Relaxed structures from a DFT study of interstitial H near the interface of amorphous Al2O3 on β-Ga2O3(-201)

They can include metastable forms and reference structures, such as a clean host or a free molecule. Learned potentials proposed many of the starting structures, and made any amorphous part.

A periodic cell (Al48Ga60HO162, charge +1), relaxed in r2SCAN:
271
Lattice="10.5862 0 0 0.3246 10.5813 0 0 0 25.3893" pbc="T T T"
Al 0.459 9.938 0.026
Ga 5.968 8.68 0.125
Ga 3.679 6.653 0.214
Ga 9.88 2.253 0.346
Ga 7.826 0.142 0.414
Ga 1.689 4.234 0.443
O 3.376 4.854 0.831
O 5.446 6.938 0.787
O 7.602 9.076 1.041
O 0.983 2.673 1.095
O 0.397 5.513 1.077
O 4.763 9.947 1.104
O 9.59 0.467 1.181
O 3.881 1.909 1.24
O 6.207 4.017 1.162
O 8.387 6.131 1.163
O 6.651 1.428 1.267
O 2.61 7.684 1.284
O 10.485 8.486 1.31
O 1.847 10.425 1.315
O 8.815 3.38 1.412
Ga 6.456 5.876 2.014
Ga 4.34 3.754 2.086
Ga 2.077 1.594 2.228
Ga 1.038 7.176 2.236
Ga 8.69 8.016 2.179
Ga 3.214 9.269 2.156
Ga 5.071 0.784 2.41
Ga 7.27 2.889 2.476
Ga 9.384 4.937 2.471
Ga 10.841 10.102 2.626
O 4.943 5.298 3.134
O 2.767 3.197 3.175
O 7.123 7.348 3.158
O 3.315 0.374 3.292
O 5.505 2.516 3.333
O 9.894 6.703 3.26
O 7.669 4.628 3.356
O 2.066 6.023 3.433
O 4.281 8.182 3.42
O 1.488 8.818 3.403
O 0.63 1.064 3.495
O 9.261 9.434 3.458
O 6.449 10.249 3.513
O 8.321 1.761 3.605
O 10.517 3.925 3.582
Ga 3.781 6.486 3.943
Ga 5.985 8.524 4
Ga 7.793 0.091 4.141
Ga 10.008 2.254 4.142
Ga 1.659 4.347 4.067
Ga 3.189 0.505 5.141
Ga 9.753 6.862 5.123
Ga 5.376 2.634 5.185
Ga 7.558 4.755 5.195
Ga 1.384 8.928 5.235
O 4.884 0.95 5.719
O 9.256 5.196 5.746
O 7.068 3.076 5.762
O 0.842 7.262 5.755
O 3.059 9.423 5.758
O 4.22 3.823 5.941
O 1.488 4.471 5.941
O 3.66 6.592 5.861
O 8.607 8.036 5.943
O 5.858 8.696 5.891
O 7.686 0.243 5.986
O 2.062 1.695 5.968
O 9.867 2.373 5.999
O 6.412 5.943 5.954
O 10.798 10.138 5.977
Ga 4.843 5.369 6.924
Ga 7.047 7.482 6.941
Ga 4.095 8.335 6.926
Ga 0.507 1.106 6.964
Ga 8.102 2.005 6.998
Ga 2.68 3.232 6.965
Ga 10.289 4.122 6.979
Ga 1.895 6.213 6.954
Ga 9.235 9.561 6.962
Ga 6.249 10.466 6.951
O 9.321 0.737 7.977
O 6.541 1.423 7.992
O 0.915 2.878 7.99
O 8.732 3.547 8.033
O 3.104 5.006 7.983
O 0.349 5.631 8.027
O 5.269 7.107 7.964
O 2.531 7.755 7.964
O 7.455 9.218 7.976
O 4.717 9.869 7.981
O 1.528 0.051 8.236
O 3.711 2.178 8.22
O 5.872 4.31 8.215
O 8.079 6.433 8.221
O 10.264 8.504 8.236
Ga 7.559 4.767 8.743
Ga 3.239 0.483 8.754
Ga 5.403 2.622 8.775
Ga 9.778 6.827 8.797
Ga 1.385 8.935 8.77
Ga 9.223 0.792 9.812
Ga 0.797 3.017 9.832
Ga 2.99 5.135 9.841
Ga 5.135 7.243 9.817
Ga 7.317 9.354 9.824
O 0.27 1.354 10.425
O 2.477 3.468 10.415
O 4.676 5.571 10.436
O 6.829 7.674 10.391
O 9.02 9.733 10.417
O 7.974 1.961 10.52
O 3.107 0.626 10.623
O 5.294 2.758 10.648
O 1.838 6.337 10.645
O 3.984 8.429 10.607
O 1.236 9.075 10.64
O 6.152 10.543 10.596
O 10.215 4.21 10.651
O 7.515 4.867 10.651
O 9.643 6.918 10.696
Ga 8.617 3.451 11.368
Ga 1.345 0.262 11.62
Ga 6.428 1.473 11.646
Ga 7.839 6.654 11.643
Ga 4.622 9.958 11.624
Ga 3.521 2.397 11.652
Ga 5.693 4.504 11.706
Ga 0.317 5.763 11.66
Ga 2.457 7.869 11.668
Ga 10.076 8.721 11.692
O 1.963 1.802 12.621
O 10.679 10.306 12.624
O 4.722 1.164 12.708
O 6.961 3.286 12.691
O 4.127 3.937 12.67
O 6.345 6.049 12.685
O 8.512 8.127 12.67
O 2.87 9.604 12.669
O 7.514 0.428 12.816
O 9.648 2.653 12.803
O 0.691 7.535 12.79
O 5.688 8.892 12.819
O 1.296 4.683 12.86
O 3.472 6.83 12.94
O 9.209 5.462 12.997
H 9.213 4.487 13.093
Ga 9.195 0.931 13.345
Ga 0.81 2.993 13.37
Ga 7.367 9.335 13.427
Ga 2.976 5.139 13.469
Ga 5.169 7.255 13.468
Al 2.807 9.752 14.443
Al 4.678 1.231 14.52
Al 6.897 3.421 14.51
Al 0.589 7.684 14.613
Al 9.173 5.583 14.872
O 4.463 10.171 14.926
O 6.309 1.798 14.971
O 1.303 0.267 15.134
O 8.555 3.925 15.088
O 9.089 1.015 15.176
O 0.719 2.914 15.191
O 5.684 4.569 15.202
O 0.247 6.033 15.191
O 2.187 8.259 15.171
O 3.529 2.331 15.346
O 2.899 5.064 15.276
O 5.33 7.399 15.311
O 7.262 9.522 15.258
O 7.998 6.755 15.392
O 9.991 8.785 15.393
Al 1.859 1.737 16.005
Al 6.414 6.115 15.967
Al 7.298 0.715 16.119
Al 4.08 3.909 16.107
Al 9.651 2.74 16.22
Al 5.561 9.089 16.169
Al 10.519 10.381 16.163
Al 1.408 5.2 16.488
Al 8.458 8.36 16.476
O 5.639 0.18 17.04
Al 2.355 8.346 16.986
O 0.112 1.401 17.116
O 7.976 2.287 17.051
O 10.49 4.205 17.172
O 8.719 10.225 17.232
O 3.961 9.089 17.259
O 2.663 4.187 17.44
O 6.939 5.271 17.412
O 1.542 6.813 17.378
O 6.733 8.118 17.355
O 1.047 9.494 17.447
O 2.606 1.068 17.544
O 5.105 3.532 17.659
O 9.32 7.212 17.716
Al 4.098 0.18 17.922
Al 6.985 3.418 18.098
Al 1.078 0.46 18.296
Al 8.219 5.962 18.391
Al 3.826 4.126 18.735
Al 0.345 7.435 18.716
Al 7.796 0.545 18.836
Al 10.231 4.114 18.916
O 8.478 4.263 18.982
Al 6.614 8.284 19.135
O 6.632 1.924 19.164
O 10.71 5.754 19.559
O 2.102 7.924 19.635
O 4.377 0.454 19.669
O 4.179 5.575 19.665
O 7.479 6.821 19.736
O 4.912 8.351 19.721
O 7.546 9.643 19.712
O 0.479 2.877 19.845
O 9.156 0.698 19.887
O 10.301 8.599 19.931
O 1.176 0.183 19.961
O 3.497 2.943 20.001
Al 3.603 7.185 20.13
Al 5.224 2.072 20.286
Al 1.948 3.071 20.822
Al 4.409 9.727 20.805
Al 10.534 1.283 20.911
Al 1.232 9.119 20.863
Al 9.059 9.611 20.88
O 5.821 3.727 20.968
Al 5.032 5.304 21.347
Al 0.329 5.821 21.313
Al 7.988 6.503 21.411
O 1.668 4.66 21.672
O 9.242 5.243 21.84
O 4.086 6.864 21.811
O 2.913 9.435 21.778
O 8.646 8.04 21.935
O 10.604 10.248 21.926
O 5.4 1.479 21.98
O 1.574 1.829 21.957
O 0.906 7.325 22.006
O 6.407 6.243 22.085
O 5.546 9.321 22.088
O 9.5 2.216 22.237
O 8.146 10.562 22.315
Al 6.163 0.072 22.751
Al 5.611 3.139 22.767
O 4.291 4.407 22.767
Al 5.482 7.646 22.833
Al 8.894 3.74 22.899
Al 9.26 0.653 23.218
Al 2.65 4.757 23.175
O 7.196 3.708 23.494
Al 3.103 9.411 23.568
Al 1.739 1.719 23.681
Al 0.981 7.369 23.739
Al 8.627 8.288 23.686
O 6.918 7.962 23.999
O 3.056 0.533 24.107
O 2.062 3.405 24.156
O 2.196 6.129 24.222
O 9.867 7.039 24.245
O 4.269 8.16 24.196
O 1.525 8.952 24.267
O 0.237 1.028 24.363
O 5.275 2.422 24.412
O 9.757 4.143 24.413
O 9.409 9.729 24.405
O 6.205 10.5 24.508
O 8.26 1.672 24.68
Al 4.492 0.976 25.143
Al 6.825 2.884 25.146
Al 9.583 5.654 25.298

A periodic cell (Al48Ga60HO162, charge +1), relaxed in r2SCAN:
271
Lattice="10.5862 0 0 0.3246 10.5813 0 0 0 25.3893" pbc="T T T"
Al 0.514 9.897 0.02
Ga 6.016 8.645 0.106
Ga 3.731 6.629 0.23
Ga 9.929 2.231 0.33
Ga 7.879 0.112 0.42
Ga 1.755 4.218 0.377
O 3.435 4.827 0.809
O 5.497 6.916 0.784
O 1.043 2.655 1.03
O 0.465 5.489 1.044
O 7.649 9.042 1.015
O 8.437 6.099 1.147
O 4.805 9.933 1.088
O 9.639 0.447 1.159
O 3.913 1.883 1.241
O 6.231 4.001 1.175
O 6.702 1.409 1.262
O 2.647 7.671 1.271
O 10.525 8.471 1.301
O 1.888 10.409 1.3
O 8.804 3.357 1.356
Ga 6.481 5.858 2.037
Ga 4.368 3.742 2.095
Ga 2.109 1.59 2.213
Ga 1.072 7.166 2.234
Ga 8.727 8.002 2.182
Ga 3.241 9.259 2.165
Ga 5.088 0.775 2.434
Ga 7.292 2.878 2.505
Ga 9.393 4.93 2.472
Ga 10.873 10.097 2.618
O 4.958 5.296 3.14
O 2.783 3.195 3.161
O 9.915 6.702 3.245
O 7.152 7.343 3.155
O 3.336 0.368 3.293
O 5.523 2.51 3.334
O 7.685 4.625 3.351
O 2.094 6.018 3.417
O 4.315 8.173 3.405
O 1.515 8.822 3.399
O 9.287 9.435 3.446
O 0.655 1.069 3.469
O 10.539 3.904 3.534
O 6.486 10.235 3.498
O 8.359 1.746 3.592
Ga 3.799 6.489 3.96
Ga 6.01 8.52 4.016
Ga 1.671 4.348 4.057
Ga 7.819 0.085 4.158
Ga 10.038 2.248 4.154
Ga 3.173 0.545 5.148
Ga 9.734 6.91 5.117
Ga 5.358 2.67 5.192
Ga 7.543 4.794 5.203
Ga 1.364 8.979 5.239
O 4.876 0.979 5.705
O 7.059 3.103 5.733
O 9.252 5.23 5.705
O 0.828 7.306 5.729
O 3.048 9.458 5.746
O 4.199 3.868 5.925
O 1.47 4.51 5.918
O 6.386 5.991 5.928
O 3.645 6.631 5.859
O 8.586 8.084 5.935
O 5.845 8.733 5.892
O 7.67 0.283 5.991
O 2.037 1.742 5.95
O 9.857 2.414 5.99
O 10.774 10.195 5.971
Ga 4.826 5.413 6.932
Ga 1.873 6.263 6.938
Ga 4.074 8.383 6.935
Ga 0.482 1.164 6.986
Ga 8.081 2.056 7.003
Ga 2.652 3.281 6.963
Ga 10.265 4.173 6.973
Ga 7.027 7.52 6.952
Ga 9.21 9.619 6.983
Ga 6.23 10.512 6.966
O 9.291 0.81 7.996
O 6.515 1.48 7.999
O 0.89 2.936 7.986
O 8.699 3.608 7.997
O 3.07 5.055 7.967
O 0.321 5.693 7.996
O 5.245 7.159 7.964
O 2.497 7.81 7.956
O 7.429 9.263 7.984
O 4.69 9.924 7.98
O 1.517 0.102 8.221
O 3.688 2.224 8.2
O 5.857 4.357 8.197
O 8.051 6.457 8.203
O 10.239 8.559 8.218
Ga 3.215 0.541 8.769
Ga 5.367 2.686 8.78
Ga 7.541 4.795 8.793
Ga 9.743 6.882 8.779
Ga 1.351 8.999 8.767
Ga 9.143 0.966 9.846
Ga 0.736 3.106 9.84
Ga 2.902 5.219 9.823
Ga 5.097 7.325 9.823
Ga 7.285 9.414 9.841
O 0.245 1.428 10.41
O 2.429 3.542 10.408
O 4.586 5.662 10.417
O 6.785 7.743 10.418
O 8.966 9.875 10.416
O 5.796 0.046 10.602
O 3.072 0.716 10.632
O 7.98 2.161 10.611
O 5.223 2.843 10.643
O 10.134 4.304 10.581
O 1.752 6.406 10.646
O 9.584 7.055 10.646
O 3.932 8.524 10.588
O 1.181 9.173 10.629
O 7.391 4.944 10.657
Ga 1.273 0.36 11.636
Ga 6.414 1.569 11.616
Ga 8.617 3.717 11.621
Ga 10.737 5.84 11.643
Ga 2.376 7.964 11.624
Ga 4.571 10.056 11.624
Ga 3.473 2.477 11.663
Ga 5.604 4.612 11.679
Ga 7.804 6.69 11.703
Ga 10.002 8.82 11.662
O 1.913 1.888 12.64
O 6.859 3.319 12.617
O 10.608 10.38 12.643
O 4.7 1.284 12.739
O 4.045 4.051 12.682
O 6.231 6.123 12.693
O 8.442 8.249 12.653
O 2.81 9.701 12.66
O 1.156 4.738 12.795
O 9.001 5.458 12.761
O 0.603 7.608 12.752
O 5.601 8.996 12.835
O 7.411 0.546 12.901
O 9.613 2.67 12.868
O 3.381 6.951 12.905
Ga 2.814 5.271 13.304
Ga 9.115 0.995 13.396
Ga 0.736 3.064 13.395
Ga 5.086 7.341 13.439
Ga 7.289 9.422 13.423
H 6.885 3.253 13.585
Al 2.74 9.845 14.426
Al 4.66 1.398 14.549
Al 0.468 7.728 14.549
Al 8.945 5.542 14.591
O 4.384 10.326 14.963
O 1.219 0.334 15.146
O 2.588 5.194 15.126
O 10.597 6.079 15.09
O 2.083 8.329 15.116
O 0.657 2.997 15.232
O 8.998 1.083 15.252
O 6.193 2 15.271
O 3.406 2.45 15.295
O 8.423 3.976 15.274
O 7.908 6.845 15.25
O 5.209 7.537 15.273
O 7.179 9.596 15.27
O 9.927 8.854 15.372
O 5.439 4.753 15.546
Al 3.793 4.129 15.839
Al 1.795 1.791 16.018
Al 6.35 6.378 16.063
Al 5.465 9.177 16.116
Al 7.211 0.737 16.177
Al 9.578 2.812 16.221
Al 10.471 10.435 16.16
Al 6.749 3.613 16.27
Al 1.178 5.3 16.333
Al 8.444 8.319 16.381
Al 2.277 8.371 16.912
O 5.591 0.116 17.138
O 0.058 1.446 17.151
O 7.892 2.42 17.209
O 10.506 4.255 17.224
O 7.13 5.267 17.23
O 3.878 9.086 17.243
O 8.663 10.217 17.242
O 1.463 6.831 17.297
O 6.667 7.979 17.287
O 2.916 4.247 17.378
O 0.992 9.517 17.441
O 2.562 1.094 17.551
O 9.318 7.216 17.692
Al 4.012 0.138 17.937
O 5.556 3.386 17.915
Al 1.026 0.471 18.311
Al 8.326 5.866 18.324
Al 4.085 4.039 18.65
Al 0.35 7.398 18.688
Al 7.874 0.283 18.89
Al 7.077 3.202 18.936
Al 10.328 4.07 18.952
O 8.569 4.222 19.13
Al 6.644 8.129 19.093
O 6.742 1.536 19.432
O 4.322 5.512 19.591
O 10.754 5.724 19.556
O 2.156 7.825 19.624
O 4.321 0.356 19.696
O 7.514 6.666 19.688
O 4.955 8.246 19.694
O 7.646 9.404 19.73
O 0.571 2.794 19.815
O 9.265 0.566 19.866
O 3.603 2.889 19.95
O 1.254 0.097 19.957
O 10.366 8.513 19.951
Al 3.652 7.065 20.095
Al 5.191 1.895 20.284
O 6.067 3.669 20.589
Al 2.049 3.008 20.777
Al 4.431 9.588 20.789
Al 0.036 1.184 20.923
Al 1.307 9.024 20.858
Al 9.14 9.488 20.922
Al 5.201 5.204 21.205
Al 0.416 5.774 21.305
Al 8.078 6.418 21.37
O 1.776 4.613 21.607
O 9.335 5.17 21.837
O 4.167 6.726 21.78
O 2.963 9.333 21.787
O 1.654 1.78 21.933
O 8.719 7.944 21.944
O 10.673 10.168 21.939
O 5.45 1.46 22.002
O 0.982 7.269 22.01
O 6.499 6.148 22.053
O 5.603 9.246 22.055
O 9.559 2.146 22.208
O 8.2 10.489 22.293
O 4.415 4.23 22.547
Al 6.54 10.576 22.732
Al 5.547 7.558 22.811
Al 5.684 3.02 22.867
Al 8.972 3.671 22.891
Al 2.801 4.723 23.084
Al 9.314 0.589 23.216
O 7.259 3.64 23.469
Al 3.157 9.36 23.575
Al 1.809 1.685 23.666
Al 1.058 7.306 23.744
Al 8.689 8.211 23.698
O 6.969 7.896 23.98
O 3.118 0.487 24.093
O 2.192 3.381 24.093
O 2.307 6.067 24.17
O 9.94 6.974 24.24
O 4.332 8.104 24.169
O 0.298 0.988 24.336
O 1.584 8.894 24.273
O 9.826 4.08 24.404
O 9.465 9.672 24.393
O 5.342 2.379 24.476
O 6.245 10.45 24.482
O 8.311 1.617 24.655
Al 4.539 0.91 25.173
Al 6.909 2.837 25.217
Al 9.64 5.598 25.299

A periodic cell (Al48Ga60HO162, charge +1), relaxed in r2SCAN:
271
Lattice="10.5862 0 0 0.3246 10.5813 0 0 0 25.3893" pbc="T T T"
Al 0.468 9.931 0.032
Ga 5.969 8.68 0.124
Ga 3.682 6.654 0.217
Ga 7.832 0.141 0.423
Ga 9.883 2.252 0.352
Ga 1.696 4.232 0.444
O 3.383 4.852 0.826
O 5.449 6.938 0.784
O 7.606 9.072 1.037
O 0.991 2.669 1.089
O 0.405 5.511 1.075
O 4.766 9.949 1.103
O 9.594 0.467 1.184
O 3.886 1.909 1.236
O 6.21 4.014 1.155
O 8.391 6.128 1.163
O 6.652 1.429 1.262
O 2.611 7.687 1.281
O 10.489 8.487 1.311
O 1.851 10.425 1.316
O 8.819 3.38 1.414
Ga 6.459 5.877 2.015
Ga 4.344 3.755 2.085
Ga 2.08 1.595 2.231
Ga 1.042 7.178 2.24
Ga 8.693 8.017 2.183
Ga 3.216 9.269 2.16
Ga 5.071 0.785 2.413
Ga 7.273 2.891 2.476
Ga 9.384 4.938 2.478
Ga 10.843 10.105 2.631
O 4.945 5.3 3.13
O 2.77 3.2 3.17
O 7.124 7.351 3.154
O 3.319 0.379 3.295
O 5.508 2.519 3.332
O 9.897 6.705 3.257
O 7.669 4.627 3.36
O 2.073 6.024 3.429
O 4.286 8.182 3.415
O 1.489 8.822 3.404
O 0.632 1.069 3.494
O 9.26 9.438 3.46
O 6.452 10.25 3.512
O 8.323 1.762 3.606
O 10.522 3.924 3.577
Ga 3.786 6.488 3.947
Ga 5.988 8.526 4.005
Ga 7.793 0.094 4.15
Ga 10.01 2.257 4.147
Ga 1.663 4.35 4.067
Ga 3.191 0.514 5.147
Ga 9.758 6.864 5.122
Ga 5.375 2.642 5.184
Ga 7.559 4.755 5.204
Ga 1.38 8.943 5.239
O 4.889 0.958 5.722
O 9.259 5.197 5.739
O 0.845 7.272 5.746
O 3.061 9.428 5.749
O 7.066 3.075 5.766
O 1.493 4.481 5.935
O 6.406 5.949 5.941
O 3.664 6.598 5.862
O 8.61 8.033 5.94
O 5.861 8.696 5.891
O 7.681 0.25 5.996
O 2.062 1.707 5.967
O 9.866 2.383 6.001
O 4.227 3.832 5.95
O 10.791 10.157 5.976
Ga 4.849 5.38 6.935
Ga 1.898 6.224 6.949
Ga 7.053 7.467 6.94
Ga 4.096 8.34 6.925
Ga 0.502 1.125 6.974
Ga 8.102 2.017 7.01
Ga 2.674 3.248 6.966
Ga 10.284 4.133 6.986
Ga 9.234 9.57 6.961
Ga 6.25 10.47 6.959
O 9.311 0.765 7.998
O 6.546 1.428 8.026
O 0.916 2.895 7.991
O 8.729 3.553 8.037
O 3.104 5.017 7.986
O 0.352 5.646 8.011
O 5.272 7.116 7.973
O 2.525 7.769 7.956
O 7.462 9.197 7.958
O 4.71 9.879 7.962
O 1.529 0.061 8.218
O 3.711 2.192 8.218
O 5.89 4.333 8.224
O 8.077 6.407 8.232
O 10.256 8.52 8.225
Ga 3.236 0.493 8.739
Ga 5.394 2.659 8.754
Ga 7.577 4.745 8.828
Ga 9.779 6.836 8.783
Ga 1.377 8.951 8.76
Ga 9.2 0.902 9.839
Ga 0.787 3.047 9.84
Ga 2.963 5.151 9.847
Ga 5.144 7.23 9.832
Ga 7.369 9.261 9.797
O 0.292 1.369 10.411
O 2.487 3.465 10.409
O 4.654 5.566 10.442
O 6.846 7.626 10.419
O 9.001 9.817 10.42
O 6.12 10.435 10.488
O 3.109 0.628 10.605
O 10.209 4.244 10.62
O 3.971 8.41 10.606
O 1.234 9.097 10.624
O 8.033 2.099 10.654
O 5.343 2.746 10.656
O 7.444 4.834 10.723
O 1.806 6.339 10.65
O 9.649 7 10.654
Ga 6.452 1.323 11.372
Ga 1.334 0.28 11.611
Ga 3.532 2.395 11.639
Ga 4.584 9.942 11.607
Ga 8.696 3.664 11.668
Ga 5.678 4.549 11.738
Ga 0.25 5.777 11.672
Ga 7.876 6.637 11.728
Ga 2.424 7.866 11.658
Ga 10.068 8.742 11.653
O 4.742 1.152 12.641
O 1.992 1.799 12.638
O 10.676 10.299 12.62
O 4.132 3.936 12.671
O 6.305 6.078 12.715
O 8.504 8.201 12.668
O 2.849 9.615 12.655
O 7.462 0.491 12.781
O 9.717 2.586 12.827
O 1.29 4.689 12.844
O 9.122 5.453 12.754
O 0.671 7.565 12.778
O 5.661 8.918 12.818
O 3.446 6.847 12.94
O 6.999 3.424 13.015
H 6.743 2.494 13.143
Ga 9.183 0.912 13.332
Ga 0.829 3.004 13.374
Ga 2.961 5.149 13.45
Ga 7.336 9.383 13.409
Ga 5.138 7.282 13.472
Al 4.639 1.249 14.45
Al 2.766 9.784 14.424
Al 9.167 5.595 14.569
Al 0.558 7.717 14.594
O 6.266 1.744 14.916
O 4.424 10.198 14.907
O 1.28 0.309 15.139
Al 7.033 3.372 15.096
O 8.722 3.986 15.082
O 0.208 6.055 15.109
O 9.046 1.023 15.164
O 0.783 2.959 15.207
O 2.149 8.299 15.161
O 3.545 2.356 15.345
O 5.701 4.571 15.347
O 2.897 5.088 15.259
O 8.001 6.728 15.318
O 5.306 7.421 15.314
O 7.25 9.519 15.253
O 9.961 8.815 15.41
Al 1.896 1.761 15.985
Al 6.419 6.172 16.001
Al 7.223 0.689 16.108
Al 4.071 3.947 16.126
Al 9.734 2.855 16.175
Al 5.52 9.102 16.155
Al 10.461 10.434 16.174
Al 1.391 5.233 16.445
Al 8.447 8.281 16.396
O 7.736 2.539 16.755
O 5.598 0.167 17.032
Al 2.307 8.389 16.971
O 10.616 1.457 17.134
O 10.541 4.236 17.194
O 1.501 6.846 17.347
O 6.73 8.092 17.323
O 3.921 9.108 17.251
O 8.665 10.356 17.265
O 2.677 4.238 17.432
O 1.008 9.548 17.441
O 2.571 1.103 17.549
O 6.936 5.312 17.451
O 5.093 3.521 17.72
O 9.31 7.227 17.704
Al 4.059 0.19 17.91
Al 6.946 3.465 18.125
Al 1.029 0.513 18.296
Al 8.265 5.946 18.393
Al 0.332 7.436 18.709
Al 3.803 4.133 18.753
Al 7.782 0.471 18.898
Al 10.257 4.105 18.92
O 8.499 4.224 18.952
O 6.684 1.905 19.123
Al 6.618 8.239 19.118
O 10.688 5.758 19.561
O 2.097 7.92 19.622
O 4.387 0.458 19.651
O 4.171 5.58 19.673
O 7.503 6.795 19.737
O 4.917 8.341 19.705
O 7.539 9.587 19.743
O 0.486 2.861 19.849
O 9.15 0.67 19.919
O 10.301 8.59 19.936
O 1.17 0.186 19.953
O 3.491 2.938 20.01
Al 3.598 7.189 20.133
Al 5.243 2.072 20.253
Al 1.949 3.057 20.835
Al 4.428 9.725 20.79
Al 10.535 1.266 20.929
O 5.835 3.725 20.931
Al 1.241 9.118 20.852
Al 9.071 9.578 20.913
Al 5.036 5.302 21.335
Al 0.328 5.818 21.317
Al 7.993 6.49 21.419
O 1.666 4.653 21.67
O 9.245 5.227 21.84
O 4.09 6.863 21.812
O 2.926 9.432 21.761
O 5.431 1.474 21.949
O 10.617 10.23 21.939
O 1.571 1.815 21.967
O 0.916 7.318 22.005
O 8.661 8.02 21.951
O 6.408 6.237 22.081
O 5.554 9.316 22.079
O 9.503 2.203 22.243
O 8.156 10.541 22.327
Al 6.17 0.065 22.749
Al 5.62 3.127 22.749
O 4.295 4.388 22.739
Al 5.485 7.644 22.833
Al 8.9 3.728 22.904
Al 9.266 0.643 23.232
Al 2.659 4.754 23.17
O 7.198 3.698 23.483
Al 3.108 9.409 23.557
Al 1.742 1.716 23.692
Al 0.989 7.365 23.74
Al 8.632 8.278 23.702
O 6.92 7.956 23.999
O 3.06 0.528 24.102
O 2.07 3.404 24.154
O 2.208 6.127 24.216
O 9.877 7.03 24.249
O 4.274 8.162 24.191
O 1.532 8.949 24.263
O 0.24 1.023 24.368
O 5.276 2.411 24.395
O 9.76 4.135 24.415
O 9.418 9.721 24.414
O 6.203 10.494 24.502
O 8.262 1.666 24.679
Al 4.494 0.969 25.144
Al 6.821 2.876 25.142
Al 9.589 5.646 25.303
